Simulation summary

[PBEsol on r2SCAN geometries] gallium antimonide (F4̄3m), gallium recoil atom, one simulation of a primary knock-on atom with 4 bonds to antimony, 0 K cell of 144 atoms, launched with 14.3 eV roughly 3° off [111] and 3° from head-on toward a bonded neighbor, launch line passing 0.1 Å from the antimony atom 2.6 Å ahead (remark: not checked against measurements; the pseudopotentials are a few % off in the closest collision): excess potential energy ΔE_pot over the pristine lattice at the trajectory's highest-energy snapshot = 10.50 eV
[r2SCAN molecular dynamics] initially clean Mo(110) with 4.8 F atoms added per nm², recoil ejection of MoF2 from the surface, outward-normal kick to the whole MoF₂ group incl. shared ligands, 10 Mo-Mo and 4 F-Mo bonds to the surface, Mo 1.37 Å below the highest atom, 0.84 nm² cell, 0 K, single trajectory at 10.04 eV recoil: net rise of the MoF₂ over the first 14.84 fs = 0.540 angstrom, net rise of the MoF₂ over the first 30.23 fs = 1.03 angstrom, net rise of the MoF₂ over the first 50.04 fs = 1.55 angstrom, net rise of the MoF₂ over the first 69.48 fs = 2.00 angstrom, net rise of the MoF₂ over the first 95.64 fs = 2.52 angstrom, net rise of the MoF₂ over the first 125.06 fs = 3.00 angstrom
[r2SCAN-D4/SMD//B3LYP-D4] aqueous cleavage of the Si-F bond of Si(OSiH3)3-F (a cluster model of fluorinated SiO2) by H3PO4, 3 additional explicit water molecules, 1 M etchant, associative mechanism (remark: this method missed its lab check): free energy ΔG of the reaction intermediate referenced to infinitely separated reactants (adduct, 25 °C) = 31.7 kJ mol⁻¹
[r2SCAN] amorphous In-Ga-Zn oxide (In:Ga:Zn = 1:4:1), O atom (bonded to 1 In and 2 Ga; 2.84 Å from the defect) at interstitial H (charge -1; as a hydroxyl; nearest metals Ga at 2.4 Å, Ga at 2.7 Å, In at 2.8 Å, In at 3.0 Å and Ga at 3.1 Å) (remark: such values missed their lab check; a learned potential made the glass; metals trap two of the electrons, and in HSE06 such forms are almost never as stable as charge +1): nuclear quadrupole coupling constant C_Q of ¹⁷O = 4.15 MHz, electric field gradient asymmetry parameter = 0.23
[r2SCAN] amorphous In-Ga-Zn oxide (In:Ga:Zn = 4:2:3), Zn atom (bonded to 5 O; 3.58 Å from the defect) at an O vacancy holding one H (charge -1; as H on metal; the missing O was bonded to 1 In, 1 Ga and 1 Zn; nearest metals Ga at 1.8 Å, Zn at 2.5 Å, In at 2.6 Å, Zn at 3.0 Å and In at 3.5 Å) (remark: not checked against measurements; a learned potential made the glass; it may ionize in a larger cell; metals trap two of the electrons, and in HSE06 such forms are almost never as stable as charge +1; without the cell's charged background, about 0.2 eV higher per unit of positive charge; with the core hole its sign may differ): ΔEB(Zn 1s, initial state) with respect to the pristine-film Zn average = 0.06 eV, initial-state Zn 1s core-level binding energy shift relative to the same atom in the defect-free structure = 0.06 eV
[PBEsol] bare Ir(111), band of the Ir-C stretch of CH3 bonded to Ir (one mode per cell) at the reacting site after the step Pt(MeCp)Me3 → Pt(MeCp)Me2* + Me*, 1.0 nm² cell (remark: such values missed their lab check in r2SCAN+rVV10; other bonds also changed, which the equation doesn't show; the product may have lower forms): harmonic normal-mode frequency = 512 cm^-1
[r2SCAN+rVV10] MFM capacitor at V = 0 (film: Pca21 Hf₀.₅Zr₀.₅O₂ (001), both electrodes: Ti (0001)), hcp titanium strained onto a cation-ordered film of 8 cation planes, sharp-interface monodomain model, polarization relative to the cubic CaF₂-type structure (remark: not checked against measurements; the film became distorted at an interface): electric field in the film perpendicular to the interfaces (positive in the polarisation direction) = -2.8 MV/cm
[r2SCAN+rVV10] Si(100)-(2×1), with one OH and one H on each dimer, and every OH on the same side of the row, etch step (*Si)2(*SiH)Si(OH) + HF(g) + HF(g) → (*Si)2SiF(OH) + *SiH2 + HF(g) (HF breaking the Si-Si dimer bond, with a second HF as the proton's relay), 1.18 nm² cell (remark: this method missed its lab check on barriers; a higher saddle may lie on the way; the surface is metastable, as it has a lower form): activation energy from the adsorbed state = 1.93 eV, ETS relative to the separated reactants = 0.44 eV, reverse activation energy from the adsorbed products = 2.43 eV
[DD-PBE0 on HSE06 geometries] theta-alumina (C2/m), defect pair of a silicon-on-aluminum substitution and a silicon-on-aluminum substitution (Si_Al–Si_Al), charge +1, spin 1/2, on the Al site with 4 O at a mean 1.77 Å and the Al site with 4 O at a mean 1.77 Å, about Cs symmetry, nucleus: O with 1 Si at 1.67 Å and 2 Al at 1.92 Å, 1.67 Å from the atom with the most spin, mean of 2 alike (remark: this charge is never the stable one; the sign means little, as η is near 1): ¹⁷O quadrupole coupling constant = -3.94 MHz
[r2SCAN] Ge dangling bond (backed by two Ge and one O) with added O near the interface of GeO2 on Ge(001), depth in Ge = 0.8 Å, relative to interface 1 (remark: one site in one model; the site was built around H, so may be tight; a lower structure may be missing; the passivant also bonds to other atoms; its depth differs with its charge; not checked against measurements): reaction energy ΔE for passivation with a reservoir of O₂ molecules (Fermi level in the middle of the germanium band gap, negative when exothermic) = -2.41 eV, ΔE_pass for H₂O → H₂ passivation (exothermic < 0), EF at midgap of Ge = 0.08 eV
[HSE06] wurtzite gallium nitride (P6₃mc), defect pair of a beryllium-on-gallium substitution and a gallium monovacancy (Be_Ga–V_Ga), spin-polarized, total moment 2 μB at charge state 0 and 3 μB at charge state -1 (remark: the same atoms are lower as another defect; may be a broken-symmetry spin state; the spin is unsure): (0/−) defect level above the top of the valence band = 1.05 eV, (0/−) defect level below the bottom of the conduction band = 2.16 eV
[r2SCAN] molybdenite (molybdenum disulfide) (P6₃/mmc), defect pair of a nitrogen-on-sulfur substitution and a tantalum-on-molybdenum substitution (N_S–Ta_Mo), 2H polytype, at the measured lattice, charge -1, Cs symmetry, local vibrational mode: the 2nd highest of 3: harmonic ¹⁴N → ¹⁵N isotope shift for the defect N atom = -18.1 cm^-1
[r2SCAN] wurtzite beryllium oxide (P6₃mc), oxygen monovacancy (V_O), spin-polarized, total moment 0 μB at charge state +2 and 1 μB at charge state +1 (remark: this method missed its lab check): (2+/+) defect level above the top of the valence band = 3.12 eV, (2+/+) defect level below the bottom of the conduction band = 5.44 eV
[binary-encounter-Bethe (BEB) theory on G0W0 levels//ωB97X-D3(BJ)] gaseous CS, name: carbon monosulfide (remark: this method missed its lab check): peak value of the total electron ionisation cross-section Q_ion = 5.07 Å²
[ωB97M-V//ωB97X-D3(BJ)] gaseous VO(OEt)2, name: diethoxooxovanadium (remark: not checked against measurements): adiabatic electron affinity = 1.30 eV
[PBEsol] TiN (Fm-3m), B step (close-packed, with a triangular microfacet) on the Ti-ended (111) surface, unreconstructed, one layer high, from the vicinal (221) surface with terraces 8.6 Å wide, lowest-energy edge termination in PBEsol at midway chemical potentials, whose least coordinated atom is Ti with 3 neighbours, with 0.67 more N atoms per period than the crystal and its terraces would have (remark: such dipoles came out smaller than the few measured ones): step dipole moment per repeat unit (positive when it reduces the work function) = 0.413 D